First-principles data

Calculations on monoclinic S6 Sn1 V2 [C2/m, #12] (spins antiparallel between neighbouring (010) planes) with DFT-LDA (remark: doubtful: it includes the strain energy of another functional's geometry) yield a total energy referenced to the ferromagnetically initialised calculation of 23.42 meV per V atom.